DFT (PBE) predicts that Mg substituting for Al (site 1 of 2) in gallium aluminum antimonide Ga<sub>2</sub>AlSb<sub>3</sub> (P3m1) (substitution level 1/6) has a substitution energy of 0.22 eV.

MACE-MPA-0 (machine-learned potential) predicts that Ga substituting for Mg (site 2 of 2) in CdMg3O4 (P-4m2) (1 in 12) has a substitution energy of 1.51 eV.

DFT (PBE) gives Pb substituting for In in CuInSSe (P3m1) (substitution level 1/9) a substitution energy of 0.17 eV.

SevenNet-l3i5 (machine-learned potential) predicts that Na substituting for Hf in hafnium titanium nitride HfTi<sub>2</sub>N<sub>3</sub> (P-3m1) (substitution level 1/4) has a substitution energy of 2.60 eV.

r2SCAN meta-GGA gives a Cd atom occupying a Ga lattice site in rhombohedral Al2GaInO6 (R3, No. 146) (1 in every 4 substituted) (remark: doubtful: it includes the strain energy of another functional's geometry) a substitution energy of 4.26 eV.

AM05 predicts that P substituting for Ge (next to 1 Ge and 3 Sn) in SnSi2Ge3 (P3m1) (1 in 12) (remark: doubtful: it includes the strain energy of another functional's geometry) has a substitution energy of 0.08 eV.

DFT (PBEsol) gives Cd substituting for Al in 2H-AgAlO<sub>2</sub> (substitution level 1/8) a substitution energy of 7.54 eV.

DFT (PBEsol) predicts that I substituting for S in a sheet of HfS2 (1 in 24) (remark: doubtful) has a substitution energy of 0.58 eV.

PET-OMat-S (machine-learned potential) predicts that Al substituting for Si in ordered Si<sub>0.5</sub>Sn<sub>0.5</sub> (R-3m) (substitution level 1/14) has a substitution energy of 0.14 eV.

AM05 gives Cu substituting for Ag in CoAgAl<sub>2</sub> intermetallic (P4/mmm) (-3% biaxial strain in the (001) plane (indexed on the ordered cell), 1 in 8) (remark: doubtful: it includes the strain energy of another functional's geometry) a substitution energy of -0.11 eV.

rVV10 predicts that Ge substituting for Ga in In3GaSe3S (P3m1) (1 in 4) has a substitution energy of 1.19 eV.

r2SCAN+rVV10 gives Bi substituting for Ti in TiMoS<sub>3</sub>Se (P3m1) (substitution level 1/4) (remark: doubtful: it includes the strain energy of another functional's geometry) a substitution energy of 5.44 eV.

DFT (PBE) gives Zn substituting for Cu (site 2 of 2) in Cu2TlInSe4 (I-4) (1 in 8) a substitution energy of -0.60 eV.

DFT (PBE) gives Sb substituting for Si (next to 1 C) in Si<sub>3</sub>CGe<sub>2</sub> (P3m1) (substitution level 1/12) (remark: doubtful: it includes the strain energy of another functional's geometry) a substitution energy of 1.65 eV.

MACE-MPA-0+D3(BJ) (machine-learned potential) gives I substituting for Se (next to 2 Mo and 1 W) in ordered W<sub>0.5</sub>Mo<sub>0.5</sub>Se<sub>2</sub> (Pmma) (substitution level 1/16) a substitution energy of 0.78 eV.

r2SCAN meta-GGA gives Ir substituting for Co (next to 3 Co, 5 Fe and 4 Mn) in MnFe<sub>2</sub>Co<sub>2</sub> intermetallic (Imm2) (substitution level 1/14) (remark: doubtful: it includes the strain energy of another functional's geometry) a substitution energy of -1.42 eV.